Calculated properties

We ran r²SCAN ΔSCF on r²SCAN+rVV10 geometries on a surface As atom (bonded to H and 3 Ga; 0.6 Å below the adsorbate-free surface's top heavy atom) beside the adsorbed product of the step N2H4 → NHNH2* + H* (N2H4 dissociates at a bond to H) on bare GaAs(110) surface (coverage 0.74 per nm²) (remark: its lab check passed, but had no case like this; the product may have lower forms) and found that its As 3d5/2 core-level shift with respect to the substrate line is 0.50 eV, its initial-state contribution to the As 3d5/2 core-level shift relative to the substrate peak is 0.02 eV and its final-state contribution to the As 3d5/2 core-level shift relative to the substrate peak is 0.48 eV.
We ran r²SCAN+rVV10 on BCl₃ adsorbed on Si(111)-(1×1)-F with monolayer F termination of the top Si atoms (coverage 0.87 per nm², reacted: split into BFCl2 (with F from the surface, unbound) and Cl (on Si), 1 B-Cl bond opened) (remark: not checked against measurements; an idealized termination; other products may be lower) and found that its reactive adsorption energy E_ads vs. gas-phase adsorbate (more negative = stronger binding) is -0.70 eV.
We ran DD-r²SCAN on a platinum interstitial in sapphire (aluminum oxide) (net spin 1 μB at charge -1 and 0 μB at charge -2, in a metastable form at charge -1) (remark: one charge is never the lowest (negative U); one vibration describes it poorly; such barriers missed their lab check, and real ones can be far lower) and found that its electron capture barrier Eb (classical, CCD, initial charge state q = -1) is 1.03 eV, its Marcus barrier height for electron trapping at the defect with charge -1 is 0.62 eV and its Marcus hole-capture barrier, q = -2 is 1.16 eV.
When the complex formed by a vacancy on the gallium sublattice and oxygen-site fluorine in β-gallium(III) oxide (on the Ga site with 4 O neighbours at a mean 1.84 Å and the O site with 3 Ga neighbours at a mean 1.91 Å, net spin 1 μB at charge -1 and 0 μB at charge -2, in a metastable form at charge -2) is calculated with HSE06 + one-dimensional multiphonon theory (remark: the host also self-traps holes; from an extrapolated curve; other routes probably dominate; such values missed their lab check badly, and real capture can be far faster), the σp(T = 300 K) for direct multiphonon capture of a hole at a defect of charge -2 is 1.1e-16 cm², the σp(T = 150 K) for direct multiphonon capture of a hole at a defect of charge -2 is 7.4e-17 cm², the σp(T = 450 K) for direct multiphonon capture of a hole at a defect of charge -2 is 2e-16 cm², the Cp (300 K, direct multiphonon capture, defect charge q = -2 before capture) is 6.3e-10 cm³/s and the thermal activation energy of σp near 300 K, hole capture by the defect in charge state -2 is 0.03 eV.
When H/Al₃Ta(110) (adatom, Al-terminated surface, preadsorbed Ta at 17.9 nm⁻²) (1.4 nm² cell) is calculated with RPBE//rev-vdW-DF2 (remark: the same calculation in rev-vdW-DF2 missed its lab check on clean surfaces), the ΔEf (vs. H₂(g)) is -1.06 eV and the ΔΔE_ads vs. clean surface (positive = weaker binding) is -1.20 eV.
When the band of the C-C stretch of CH3 bonded to C (mixed with the N-C stretch of CH2 bonded to C and N; rock of CH3 bonded to C; the lower in wavenumber of 2 such; 3 modes per cell) at the reacting site after the step N-H* + Hf(NEtMe)4 → N-Hf(NEtMe)3* + HNEtMe on AlN(10-10) surface with each top-layer Al capped by one NH₂ and each top-layer N by one H (0.9 nm² cell) is calculated with rev-vdW-DF2 (remark: the product may have lower forms), the intensity-weighted mean harmonic frequency is 863 cm⁻¹.
We ran HSE on the complex formed by a vacancy on the oxygen sublattice and oxygen-site nitrogen in zirconium silicate in I4₁/amd, #141 (charge 0, spin 1/2, about Cs symmetry, nucleus: Zr with 1 N at 2.11 Å and 7 O at 2.14 to 2.34 Å, 3.55 Å from the atom with the most spin) (remark: this charge is never the stable one) and found that its quadrupolar coupling constant of ⁹¹Zr is -31.7 MHz, its electric field gradient asymmetry parameter is 0.40, its local spin population from Voronoi analysis is 0.025 electrons, its s-projected spin magnetization within the atom's PAW sphere is 0.008 electrons, its l = 1 component of the spin population in the atom's PAW sphere is 0.002 electrons and its d-orbital spin population in the atom's PAW sphere is 0.018 electrons.
We ran r²SCAN+rVV10 on the polar Pca2₁ phase of Hf₀.₅Zr₀.₅O₂ with 6.25 cat.% Al and compensating vacancies on 1.56% of O sites (clamped to the polar phase's (001) plane at +1% biaxial strain, in its own lowest orientation, one quasi-random Hf15Zr15Al2O63 cell) and found that its mean Bader charge on Al atoms is 2.59 e, its mean Bader charge on Hf atoms is 2.73 e, its mean Bader charge on Zr atoms is 2.69 e and its mean Bader charge on O atoms is -1.37 e.
We ran binary-encounter-Bethe (BEB) theory on G0W0 levels//ωB97X-D3(BJ) on gaseous GeMe3(vinyl) (name: trimethyl(vinyl)germane) (remark: not checked against measurements) and found that its Maxwell-averaged electron ionisation rate coefficient ⟨σv⟩ at Te = 2 eV is 4.5e-16 m³/s, its Maxwell-averaged electron ionisation rate coefficient ⟨σv⟩ at Te = 3 eV is 3.9e-15 m³/s, its Maxwell-averaged electron ionisation rate coefficient ⟨σv⟩ at Te = 5 eV is 2.6e-14 m³/s and its Maxwell-averaged electron ionisation rate coefficient ⟨σv⟩ at Te = 10 eV is 1.3e-13 m³/s.
When Ta on Ga's site in zinc-blende GaP in F-43m (charge +2, atom: P with 1 Ta at 2.39 Å and 3 Ga at 2.44 Å, 2.4 Å from the defect) is calculated with HSE06 ΔSCF on r²SCAN geometries (remark: such values missed their lab check, which had only other elements; one k-point can split like atoms by about 0.3 eV), the P 2p BE shift vs. pristine crystal is 0.72 eV.
We ran CCSD(T)//ωB97X-D3(BJ) on the fragmentation of gaseous TeCl(NiPr₂) into TeCl and NiPr₂⁻ upon electron capture (remark: not checked against measurements) and found that its 0 K thermochemical limit for the reaction is 1.23 eV.
We ran harmonic transition-state theory on rev-vdW-DF2 on the dissociation step *CH₃N(C)CH₂CN(CH)CH₃ → *CH₃N(C)CH₂CNCH₃ + *CH on the (0001) facet of Co (remark: this method missed its lab check on barriers) and found that its log10 k_fwd (s⁻¹) at 200 °C is 7.9, its log10 k_fwd (s⁻¹) at 300 °C is 8.9, its log10 k_fwd (s⁻¹) at 400 °C is 9.5 and its log10 of the site-normalized backward rate constant in s⁻¹ at unit coverages, 300 °C is 0.4.
When the complex formed by a fluorine interstitial and silicon-site vanadium in 4H-silicon carbide (4H polytype, charge -1, spin 1/2, on the hexagonal site of Si, about Cs symmetry, nucleus: V with 1 F at 1.89 Å and 4 C at 1.99 to 2.03 Å, part of the defect and with the most spin) is calculated with r²SCAN on HSE06 geometries (remark: not checked against measurements; the sign means little, as η is near 1), the ⁵¹V quadrupolar coupling constant is -9.92 MHz.
When Pmc21 MgZnO₂ doped with 1.3×10^21 cm^-3 Mo on Mg sites (6.25% substitution) (ordered alloy, periodic array of neutral dopants, at the undoped r2SCAN lattice, site symmetry 1, no spin-orbit coupling) is calculated with LAK on r²SCAN geometries (remark: the same calculation in HSE06 missed its lab check; another form is close in energy, and other methods may prefer it), the band-filling shift of the absorption edge for as many electrons in the rigid bands of the dopant-free host is 1.094 eV, the rigid-band electron optical effective mass of the undoped host at equal carrier density is 0.505 m_e and the unscreened Drude plasma frequency of the pure host with equivalent rigid-band electron doping is 1.90 eV.
We ran rev-vdW-DF2 on the elementary step RuCl₄* + AlCl₂* → AlCl₃* + RuCl₃* on Al/Ru-terminated RuAl(110) (remark: this method puts whole depositions too far uphill) and found that its ΔE_rxn (species adsorbed separately) is 0.29 eV.
When Pca2₁ Hf₀.₅Zr₀.₅O₂ with 6.25% Sn on the cation sites (clamped to the polar phase's (111) plane at 0% biaxial strain, in its own lowest orientation, one quasi-random Hf15Zr15Sn2O64 cell) is calculated with HSE06 on r²SCAN+rVV10 geometries (remark: not checked against measurements), the calculated energy gap (counting any defect levels) is 5.42 eV.